| crystal | case | theory | W–O distance to the leaving group [angstrom] | new-bond length d(W–F) [angstrom] | angle θ between the newly formed bond and the bond to the leaving group (LG) [°] |
|---|---|---|---|---|---|
| first intermediate on the reaction profile for W-O bond breaking in water with HF as the etchant (WO<sub>3</sub> represented by the WO<sub>2</sub>(OH)-OWO<sub>2</sub>OH cluster) | 6 further explicit waters, etchant at 1 mol/L, a path on which the metal first binds the new group; at this point: with the bond whole and a new group other than water on the metal | B3LYP-D4/C-PCM | 1.885 | 1.942 | 153 |